Computed values

L21 Fe2TiSi, elements: Fe and Ti
functional: DFT-r2SCAN
energy cost of the most favourable interchange of one iron atom and one titanium atom: 3.19 eV